crystal; system; theory; result
gaseous TiO(OH)2; name: dihydroxooxotitanium; ωB97X-D3(BJ); "shortest central atom–ligand distance d(Ti–O) 1.601 Å; largest Ti–O separation between centre and ligand 1.832 Å; smallest O–Ti–O bond angle 118 °; θ_max(O–Ti–O) 123 °"
gaseous [Ti(OiPr)4]2; -; PBE0-D3(BJ); "shortest Ti-O bond length (center to ligand) 1.802 Å; maximum centre–ligand Ti–O bond distance 2.181 Å; intrinsic atomic orbital partial charge on the central titanium 1.51 e; QTAIM charge on the central Ti 2.35 e; central atom–central atom distance 3.297 Å"